First-principles data

At the r2SCAN meta-GGA level, orthorhombic Sc4C2P (space group Cmcm, No. 63) shows an electron population outside the atomic regions per formula unit of 0.08.